Calculated properties

[r²SCAN] Au4Cu4Ru [No. 139]: theoretical electronic band gap = 0.0 eV
[HSE] rock-salt barium sulfide [No. 225], ε_biax = +2.4% in the (111) plane: theoretical electronic band gap = 3.1 eV [expt.: unstrained BaS (rock salt, Fm-3m): band gap = 3.78 eV (indirect)]
[DFT-LDA] ScCuMg2S4 [No. 25]: theoretical electronic band gap = 0.7 eV
[r2SCAN+rVV10] B2 IrTi, at 12 GPa: theoretical electronic band gap = 0.0 eV [expt.: IrTi (phase not stated) at ambient pressure: band gap = 0 eV (a metal, no gap)]
[optB88-vdW] Cu4I3Cl [No. 215]: theoretical electronic band gap = 1.0 eV
[GGA-PBEsol] In3Ru [No. 136]: theoretical electronic band gap = 0.2 eV
[r2SCANh] lead metasilicate [No. 59]: theoretical electronic band gap = 4.5 eV
[HSE] Ga5Al3Ca2 [No. 6]: theoretical electronic band gap = 0.0 eV
[GGA-PBEsol] Na2SrSe2 [P-3m1]: theoretical electronic band gap = 2.3 eV
[HSE06+D3(BJ)] C2H6Zn [No. 14]: theoretical electronic band gap = 5.5 eV
[RS-DDH] C14H14N4O4 [No. 2], at 2 GPa: theoretical electronic band gap = 4.2 eV
[rVV10] C30H36Br2N2O4 [P-1], at 1.5 GPa (remark: doubtful: the cell isn't fully relaxed): theoretical electronic band gap = 1.3 eV
[HSE] MnCuRbTe2 [No. 119], +2.4% [001] uniaxial strain, lateral dimensions fixed: theoretical electronic band gap = 1.8 eV
[DFT-LDA] CdNi2Sc3 [No. 123]: theoretical electronic band gap = 0.0 eV
[MS2] Mo2VSi2C5 [No. 156]: theoretical electronic band gap = 0.0 eV
[HISS+SOC] W7Nb [No. 123], at 16 GPa: theoretical electronic band gap = 0.0 eV